Simulation summary

non-crystalline HfO2 with 6.7 surface OH groups per square nanometer, trichloro(cyclopentadienyl)hafnium adsorbed on a full inhibitor layer of (dimethylamino)trimethylsilane (bound by SiMe3(NMe2) + H* → SiC3H9* + C2H7N; 2.5 per nm²), less one molecule per cell,, supercell area of 1.19 nm² | r²SCAN+rVV10 (remark: one patch of a glass that a learned potential made) | shortest Cl–Hf distance between the molecule and the surface (Cl in the molecule, Hf in the surface): 2.70 angstrom | shortest Hf–O distance between the molecule and the surface (Hf in the molecule, O in the surface): 2.10 angstrom | z(Hf, precursor) − z(top heavy atom, undisturbed layer): -2.8 angstrom | Bader charge of the adsorbate: -0.11 e